{"formula": "W(C₆H₆)₂(g) + 6 O₂(g) → W(s) + C₆H₆(g) + 6 CO₂(g) + 3 H₂(g)", "xc": "optB88-vdW//rev-vdW-DF2", "remark": "this method missed its lab check, putting depositions too far uphill", "ΔE_elec of reaction [eV]": -26.27, "ΔrG at 200 °C, pi = 1 bar for every gas [eV]": -28.31, "ΔrG at 300 °C, pi = 1 bar for every gas [eV]": -28.66, "ΔrG at 400 °C, pi = 1 bar for every gas [eV]": -29.03}
{"formula": "F-modified Mo(100) (5.1 F nm⁻² added to the bare surface)", "case": "recoil ejection of Mo from the surface, kick along the outward normal to the Mo atom, which has 9 Mo-Mo and 1 Mo-F bonds to the surface and lies 1.48 Å below the highest atom, 0.79 nm² cell at 0 K", "xc": "RPBE on r2SCAN geometries", "remark": "the same calculation in r2SCAN missed its lab check on differences between elements' cohesive energies", "unrelaxed removal energy of neutral Mo (all atoms fixed) [eV]": 6.48}
{"formula": "As on Ga's site near the interface of Al2O3 on As-terminated GaAs(001)", "case": "8.1 Å into the GaAs from interface 2, the lower As-terminated (001) face of GaAs against Al2O3, at a site bonded to 4 As, Fermi level at the VBM of GaAs, against grey As and α-Ga", "xc": "HSE06", "remark": "one site in one model; a hybrid's energy for a metal is a doubtful reference; not checked against measurements", "defect formation energy in charge state +2 [eV]": 1.49, "defect formation energy in charge state +1 [eV]": 1.82, "defect formation energy in charge state 0 [eV]": 2.50}
{"formula": "antiparallel bilayer of Bi2SeTe2 in AbCaB CbAcB stacking", "case": "sites lettered from the bottom, anions in capitals", "xc": "HSE06 on r2SCAN+rVV10 geometries", "remark": "not checked against measurements", "computed band gap [eV]": 1.05}
{"formula": "gaseous SnCl3(NCO)", "case": "name: trichloro(isocyanato)tin", "xc": "CCSD(T)//ωB97X-D3(BJ)", "remark": "not checked against measurements", "vertical ionization energy [eV]": 11.54, "adiabatic ionisation energy [eV]": 10.90, "VEA [eV]": 1.14, "adiabatic electron affinity (EA_a) [eV]": 2.44, "anion VDE [eV]": 3.82}
{"formula": "amorphous 1:3:6 indium-gallium-zinc oxide", "case": "Zn atom (bonded to 4 O at 1.90 to 2.13 Å), defect-free, quenched sample 6", "xc": "r²SCAN", "remark": "such values missed their lab check; a learned potential made the glass", "⁶⁷Zn NMR quadrupolar coupling parameter C_Q [MHz]": -24.8, "electric field gradient asymmetry parameter": 0.88}
{"formula": "aqueous ScCl₂(H₂O)-NHSc(OH)₂(H₂O) + F⁻ reaction (Sc–N cleavage, ScN cluster model)", "case": "3 further explicit waters, etchant at 1 mol/L, a path on which the metal first binds the new group", "xc": "ωB97M-V/C-PCM//B3LYP-D4", "remark": "this method missed its lab check; includes the metal's uptake of water; the metal may hold too few waters; forms with a further bridge, which can be much lower, were left out", "free energy of the pre-reaction complex with respect to the isolated reactants at 25 °C [kJ/mol]": -130.8, "free energy of the Sc–F bond-forming transition state TS1 relative to the isolated reactants at 25 °C [kJ/mol]": -93.1, "Gibbs free energy of the intermediate (bond intact, new non-water ligand on the metal) relative to the separated reactants at 25 °C [kJ/mol]": -168.9, "Gibbs free energy ΔG at 25 °C of the second transition state, in which the Sc–N bond breaks and H is transferred, referenced to infinitely separated reactants [kJ/mol]": -93.4, "Gibbs energy ΔG of the post-reactive complex relative to the reactants at infinite separation (25 °C) [kJ/mol]": -221.6}
{"formula": "W migration along the Σ5 (210)[001] symmetric tilt grain boundary in fcc Rh", "xc": "PBEsol", "remark": "the same calculation in r2SCAN missed its lab check", "total activation energy for diffusion along [001] [eV]": 2.43, "total activation energy for diffusion along [12̄0] [eV]": 2.77, "activation energy in the easiest direction minus the bulk value [eV]": -2.01, "effective boundary activation energy with segregation, Qgb + E_seg, minus the bulk activation energy (lowest-Q direction) [eV]": -2.09}
{"formula": "Hf₀.₅Zr₀.₅O₂ (polar orthorhombic, No. 29) doped with Sc on 3.12% of cation sites and H on 1.56% of anion sites", "case": "stress-free, one quasi-random Zr16Hf15ScO63H cell, uniform polarization reversal through the tetragonal structure", "xc": "HSE06 on r2SCAN+rVV10 geometries", "computed band gap (at the transition state) [eV]": 5.70}
{"formula": "Ru", "sg": "P63/mmc", "case": "free-standing 0.68 nm thick (11-20) film, 5 atomic layers, with 5 O atoms/nm² adsorbed in an ordered layer on the top face, 300 K, current along [1-100]", "xc": "PBEsol on rescaled r2SCAN geometries", "remark": "not checked against measurements; functionals differ widely on its moments", "Sharvin conductance per unit width [G₀/nm]": 5.26, "ballistic conductance per unit cross-sectional area [×10¹⁵ S/m²]": 0.606, "per-area ballistic conductance ratio (G/A)/(G/A)_bulk": 0.427, "bulk-normalized conductivity (CRTA, same τ as bulk)": 0.106, "ballistic conductance relative to the clean film along the same crystal direction": 0.737}
{"formula": "NbC (niobium(IV) carbide)", "sg": "Fm3̄m, no. 225", "case": "vanadium diffusing by the vacancy mechanism, on Nb's site, paired with a vacancy of Nb", "xc": "PBEsol on r2SCAN geometries", "remark": "not checked against measurements; the ideal crystal is unstable in this method", "binding energy of the solute–vacancy pair (positive values mean binding) [eV]": 0.04}
{"formula": "MgZnO2 (Pmc21) with Si on 6.25% of the Mg sites (1.3×10²¹ cm⁻³)", "case": "ordered alloy, periodic array of neutral dopants, at the undoped r2SCAN lattice, no spin-orbit coupling", "xc": "TASK on r2SCAN geometries", "remark": "not checked against measurements", "ΔE_VBM (doped minus undoped, host cores aligned) [eV]": -0.060, "retained spectral weight at the valence band maximum (VBM) [%]": 87, "Si contribution to the valence band maximum [%]": 0.1, "doping-induced conduction band edge shift (aligned at the host cores) [eV]": -0.315, "unfolded spectral weight of the conduction band minimum [%]": 96, "Si share of the CB edge [%]": 1.3}
{"formula": "CaMgSi₂O₆ in non-crystalline form", "case": "reaction Si-O + NH3 → Si-NH2 + H-O of one molecule with one Si-O bond, at one 1.68 Å bond picked as typical, with the attacked Si bonded to 4 O, and the leaving O to 2 Si and 1 Ca at angles of 89° and 124° to the bond", "xc": "r2SCAN on r2SCAN+rVV10 geometries", "remark": "not checked against measurements; a learned potential made the glass; other bonds change too; the search is unsure in glasses with a metal; includes a lasting rearrangement of the glass", "ΔE(free molecule + empty glass → pre-reaction complex) [eV]": 1.74}
{"formula": "Pca2₁ Hf₀.₅Zr₀.₅O₂", "case": "(101) film at 0% biaxial strain, one quasi-random Hf16Zr16O64 cell, uniform polarization reversal with the polar and spacer layers swapping roles", "xc": "r²SCAN", "remark": "the same calculation in r2SCAN+rVV10 missed its lab check; another path to the same state is lower; real films switch at far lower fields", "intrinsic coercive field from max. dE/dP along the path, forward switching [MV/cm]": 12.6, "intrinsic coercive field from the maximum slope of the switching path, backward [MV/cm]": 12.4}
{"formula": "hydroxyl-terminated α-Al₂O₃(0001) at a bridging OH coverage of 15.3 nm⁻²", "case": "C atom (in C6H14AlO2; bonded to H, O and 2 C; one of 2 alike) of the adsorbed product of the step O-H* + Al(OiPr)3 → O-Al(OiPr)2* + iPrOH, coverage 0.73 per nm²", "xc": "PBEsol ΔSCF on r2SCAN+rVV10 geometries", "remark": "not checked against measurements; the product may have lower forms", "core-level C 1s binding-energy shift (relative to C bonded to H, O and 2 C in gaseous Al(OiPr)3) [eV]": -1.73}
{"formula": "single layer of WS₂", "case": "one impact of a neutral 15 eV Ar atom, incident along the normal, aimed at a point 0.1 Å from the highest W atom, on a line that passes 1.77 Å from S at the top and 1.80 Å from S at the top, slab at 0 K, at the moment of the greatest force on the projectile", "xc": "r2SCAN+rVV10 on r2SCAN geometries", "remark": "not checked against measurements; one trajectory, not a mean", "potential energy relative to the slab at rest and the projectile at infinity [eV]": 9.17}
{"formula": "gaseous Ga2(CH2SiMe3)4(OiPr)2 (CH2SiMe3 has SMILES C[Si](C)(C)[CH2-])", "case": "from the crystal with space group P-1, 2 formula units per primitive cell, hypothetical packing copied from the In analogue", "xc": "rev-vdW-DF2", "dipole moment magnitude [D]": 0.94, "mean distance between bonded gallium and oxygen atoms [Å]": 1.990, "mean distance between bonded gallium and carbon atoms [Å]": 1.981}
{"formula": "first transition state in the aqueous cleavage of the Ge-O bond of Ge(OH)3-OSiH3 (a cluster model of SiGe's oxide) by water", "case": "4 further explicit waters, in pure water, associative path; at this point: Ge-O forms", "xc": "ωB97M-V/SMD//B3LYP-D4", "Ge-O WBO (bond to leaving group)": 0.71, "IAO charge on the central Ge atom [e]": 1.76, "charge of the departing O atom in the intrinsic atomic orbital basis [e]": -0.99, "WBI(Ge–O, forming)": 0.11}
{"formula": "single Pb atom adsorbed on Pd(100)", "xc": "RPBE", "remark": "the same calculation in r2SCAN+rVV10 missed its lab check on metal adatoms; the slab's magnetism may be an artefact", "adsorption energy relative to the free atom (negative = bound) [eV]": -4.179}
{"formula": "gas-phase proton-transfer reaction AlH(CH₃)I + HI → AlHI₂ + CH₄", "xc": "transition-state theory with Eckart tunneling on PW6B95-D3(BJ)//ωB97X-D3(BJ)", "remark": "the same calculation in ωB97M-V missed its lab check on rates", "log10 k_HPL at 100 °C (k in cm³/molecule/s)": -15.2, "log10 k_HPL at 200 °C (k in cm³/molecule/s)": -14.9, "log10 k_HPL at 300 °C (k in cm³/molecule/s)": -14.6, "log10 k_HPL at 400 °C (k in cm³/molecule/s)": -14.4}
{"formula": "cubic Y2O3", "sg": "Ia-3", "case": "Al on Y's site next to interstitial H, charge 0, spin 1/2, on the Y site with 6 O at a mean 2.28 Å, about C1 symmetry, nucleus: O with 1 H at 1.90 Å and 3 Y at 2.19 to 2.21 Å, 1.9 Å from the atom with the most spin", "xc": "HSE06", "remark": "this charge is never the stable one", "¹⁷O HFC principal value Aii (lowest in magnitude) [MHz]": -25.8, "¹⁷O principal hyperfine coupling constant (middle by magnitude) [MHz]": -26.7, "largest-magnitude principal value of the ¹⁷O hyperfine tensor [MHz]": -154, "core-polarization contribution to the ¹⁷O isotropic hyperfine coupling constant [MHz]": 36.6}
{"formula": "solid Mg(C7H19Si2)2(C4H10O) (C7H19Si2 has SMILES C[Si](C)(C)[CH-][Si](C)(C)C, C4H10O has SMILES CCOCC)", "case": "molecular crystal, space group C2221, 2 formula units per primitive cell", "xc": "r2SCAN-D4//rev-vdW-DF2", "remark": "the same calculation in rev-vdW-DF2 missed its lab check on differences between like compounds", "static sublimation energy without vibrational contributions [kJ/mol]": 137.2, "molar enthalpy of sublimation at T = 298 K, taken as the electronic sublimation energy minus 2RT [kJ/mol]": 132.3, "D4 term of the sublimation energy excluding zero-point and thermal effects [kJ/mol]": 89.0}
{"formula": "film of ZrO₂ on SiO₂-covered Si(001)", "case": "O atom (bonded to 2 Si at 1.65 to 1.66 Å with an angle of 144°; 6.9 Å from the defect's centre; 0.1 Å into the Si from the Si/SiO2 interface at the channel's upper face) at interstitial H (charge -1; 2.7 Å into the amorphous SiO2 from the SiO2/ZrO2 interface nearest the channel's upper face) in a stack", "xc": "PBEsol ΔSCF on HSE06 geometries", "remark": "atoms' shifts narrowly missed their lab check; one small model of the interface", "O 1s BE shift vs. the same atom without the defect [eV]": -0.02, "initial-state contribution to the O 1s core-level shift relative to the same atom without the defect [eV]": -0.02, "core-hole screening contribution to the O 1s shift with respect to the same atom in the absence of the defect [eV]": 0.00}
{"formula": "InGaZnO4 (R3m) with B on 6.25% of the In sites (7.7×10²⁰ cm⁻³)", "case": "crystal with Ga and Zn in separate layers, periodic array of neutral dopants, at the undoped r2SCAN lattice, site symmetry 3m, no spin-orbit coupling", "xc": "r²SCAN", "remark": "not checked against measurements; another form is close in energy, and other methods may prefer it", "cell volume times rms matrix element of the dopant potential between conduction states separated by 0.60 Å⁻¹ and lying 1.09 eV from the band edge [eV Å³]": 69}